elementary step Si2Cl6* → SiCl2SiCl3* + Cl* on NiSi2(111) (Si termination) with CH2CHCH2 pre-adsorbed at 5.2 per nm², A = 1.15 nm² | optB88-vdW//rev-vdW-DF2 (remark: the same calculation in rev-vdW-DF2 missed its lab check on clean surfaces' barriers; the layer has a lower arrangement that the search missed; the surface itself rearranges; the search may have missed a lower arrangement of the layer; the barrier may be too low, as DFT didn't follow the whole path) | apparent activation energy relative to the gas-phase reactant: 1.26 eV
the reaction AlH(CH3)2* → AlH(CH3)* + CH3* on Al-terminated θ-CuAl2(001) precovered with 1.1 iPr-amd per nm², 1.83 nm² cell, iPr-amd: N,N'-diisopropylacetamidinate | RPBE//rev-vdW-DF2 | intrinsic activation energy of the surface step, from the adsorbed reactant: 0.21 eV | Ea,rev (from separately adsorbed products): 0.54 eV | apparent activation energy relative to the gas-phase reactant: -0.34 eV
4H-CSi, (Ti(Si) + C(i)) complex, 4H polytype, charge +1, spin 1/2, on the quasi-cubic site of Si, about Cs symmetry, nucleus: C with 1 C at 1.29 Å, 1 Si at 1.78 Å and 1 Ti at 2.07 Å, part of the defect, 1.29 Å from the atom with the most spin | PBEsol on HSE06 geometries (remark: this charge is never the stable one) | ¹³C Fermi contact term a: -2.50 MHz | axial component b of the carbon-13 hyperfine tensor (A∥ = a + 2b): 15.0 MHz | net spin within the atom's Voronoi cell: 0.141 electrons
gas-phase abstraction Ru(C6H6)(chd) + Br → Ru(cyclo[CH2CHCHCHCHCH])(C6H6) + HBr, chd: 1,3-cyclohexadiene | ωB97X-D3(BJ) | length of the reacting C–H bond in the first reactant: 1.10 Å | Mayer bond order of the reacting C-H bond in the first reactant: 0.94 | Hirshfeld charge q_Ru in reactant 1: 0.32 e | Hirshfeld charge q(C) at the first reactant's reaction site: -0.08 e
gaseous GeCl2(PMe3), name: dichloro(trimethylphosphine)germanium | G0W0@ωB97X-D3(BJ)//ωB97X-D3(BJ) | ionization energy of occupied level 13, counted from the highest, degenerate levels grouped: 16.4 eV | ionization energy of occupied level 14, counted from the highest, degenerate levels grouped: 18.9 eV
the aqueous conversion of [WO2(H3SiO4)2(OH)]⁻ (distorted trigonal bipyramidal, singlet, ligand bound by 2 O, protonated at O ×6) to [WO2(H3SiO4)2(OH)(H2O)]⁻ (octahedral, singlet, ligand bound by 2 O, protonated at O ×6), balanced by liquid water; ligand, in any protonation state: silicate | r2SCAN-D4/SMD//B3LYP-D4 with no outer waters (remark: not checked against measurements) | standard Gibbs energy difference (products − reactants) at 25 °C: 8.9 kJ mol⁻¹
amorphous In-Zn oxide (In:Zn = 1:2), O atom (bonded to 1 In and 3 Zn; 3.02 Å from the defect) at an O vacancy (charge 0; the missing O was bonded to 2 In and 1 Zn; nearest metals Zn at 1.6 Å, In at 1.7 Å, In at 1.8 Å, In at 3.3 Å and Zn at 3.6 Å) | LAK on r2SCAN geometries (remark: such values missed their lab check; a learned potential made the glass; the sign means little, as η is near 1) | ¹⁷O quadrupole coupling constant (C_Q): -2.27 MHz
interstitial H near the interface of pseudomorphic Al0.25Ga0.75As on GaAs(001), 5.7 Å into the GaAs from interface 1, bonded to 1 As + 1 Ga at charge +1, bonded to 1 Ga at charge -1 | HSE06 (remark: one site in one model; its depth differs with its charge; this method missed its lab check) | (+1/-1) charge transition level above the VBM of GaAs: 0.80 eV | CTL (+1/-1) depth below the GaAs CBM: 0.45 eV | (+1/-1) charge transition level above the VBM of Al0.25Ga0.75As: 0.94 eV | CTL (+1/-1) depth below the Al0.25Ga0.75As CBM: 0.63 eV
amorphous Hf2Si2O5N2 network, one Ar atom, at one cell's bottleneck, in a ring of 4 Hf, 1 Si and 5 O atoms, centred 1.85 Å from the nearest atom of the undisturbed glass, closest contact Ar to Hf 2.42 Å, at the transition state | r2SCAN+rVV10 (remark: a learned potential made the glass; bonds of the glass change) | Ar Bader charge: -0.03 e | greatest distance moved by any atom of the glass: 1.38 Å | glass-network distortion energy ΔE_dist: 2.38 eV | residual strain energy after gas removal: 0.31 eV
Si0.5Ge0.5(100)-p(2×2) (clean, asymmetric-dimer model), O atom (in OH; bonded to H, and to Si of the surface) of reacted H2O2 (split into OH (on Ge and Si) and OH (on Si)), adsorbed at an areal density of 0.82/nm² | r2SCAN on r2SCAN+rVV10 geometries (remark: one random arrangement of the alloy; other products may be lower) | initial-state Bader charge of O (no core hole): -1.46 e | Bader charge of O with the core hole (hole charge included): -0.90 e | number of electrons gained by the adsorbate on core-hole formation from Bader analysis, which overestimates the charge transfer: 0.27
(110) face of silicon with every top atom singly terminated by hydrogen and a subsequent HCl loading of 3.2 nm⁻², recoil ejection of SiHCl2 from the surface, SiHCl2 recoiling as a unit along the outward normal, bound to the surface by 1 Si–Si bond, its Si initially 1.43 Å below the uppermost atom, 1.25 nm² supercell at 0 K | r2SCAN+rVV10 on r2SCAN geometries (remark: the same calculation in r2SCAN missed its lab check on differences between elements' cohesive energies) | energy to remove a neutral SiHCl2 fragment to infinity without any relaxation: 3.19 eV
Si-N bond breaking in silicon nitride (modeled by the cluster Si(NH2)(OH)2-N(SiH3)2) by an aqueous etchant of HF plus H3PO4, 3 additional explicit water molecules, 1 M preassociated etchant, associative pathway | ωB97M-V/SMD//B3LYP-D4 (remark: this method missed its lab check; probably overstates the barrier, as another protonated group would leave first; ωB97M-V's Si-N barriers are far below those from measured etch rates) | gas-phase electronic contribution to the activation free energy at 25 °C: 129.9 kJ mol⁻¹ | ΔΔG‡_solv (continuum model, 25 °C): -110.4 kJ mol⁻¹ | ZPE correction to the activation free energy at 25 °C: 3.0 kJ mol⁻¹ | ΔH‡_thermal (25 °C, excl. ZPE): -3.7 kJ mol⁻¹ | ΔG‡ − ΔH‡ at 25 °C (entropic term, −TΔS‡): 9.0 kJ mol⁻¹
AlSb, La(Al) defect, charge-neutral defect, La relaxed from the lattice site to an interstitial-like position next to a vacancy | r2SCAN | La–Sb distance for the 3 nearest Sb atoms among the neighbors of La and of its initial site: 3.02 Å | interatomic distance between La and the 4th nearest of the antimony atoms neighboring it or its starting position: 3.43 Å
InF3 (01-12) surface, ligand transfer F* + SiCl4 → Cl* + SiFCl3, which hands Cl to a top In atom (originally bonded to 6 F; already with 2 Cl in place of as many F), cell area 1.17 nm² | RPBE//r2SCAN+rVV10 (remark: not checked against measurements; other bonds change too) | reaction energy at infinite separation of both reactants and products: -0.04 eV | E(adsorbed products) − E(separated reactants): 0.00 eV | desorption energy of the volatile product: -0.04 eV
α-cristobalite SiO2(101) with 4.9 single silanols per nm², reaction Sn-O-H* + GaMe3 → Sn-O-GaMe2* + CH4 (next cycle's ligand exchange; following O-H* + SnCl4 → O-SnCl3* + HCl and then O-SnCl3* + H2O → O-SnCl2(OH)* + HCl and then O-SnCl2(OH)* + H2O → O-SnCl(OH)2* + HCl and then O-SnCl(OH)2* + H2O → O-Sn(OH)3* + HCl; the grafted Sn is bonded to one O and one OH of the surface), 1.63 nm² cell | r2SCAN+rVV10 (remark: the starting surface has a lower form) | calculated energy gap of the unreacted thin slab including surface states: 4.95 eV | calculated thin-slab band gap including surface states at the transition state: 3.87 eV | calculated band gap of the thin slab after the reaction step (surface states included, any gas-phase product removed): 3.63 eV
Al2O3 (amorphous, 7.2 surface OH per nm²), N atom (bonded to C and Mo; accepting an H bond from O; one of 2 alike) of intact adsorbed Mo(NtBu)2(NMe2)2, adsorbed at an areal density of 0.45/nm² | r2SCAN+rVV10 (remark: one small patch, and a learned potential made the glass; the surface is metastable, as it has a lower form; at best metastable, as a reacted form is lower; a bond of the surface opens) | r(N-C): 1.46 Å | r(N-Mo): 1.77 Å | accepted H-bond length (H···acceptor, O donor): 1.87 Å | perpendicular height above the outermost heavy atom of the adsorbate-free substrate: 1.3 Å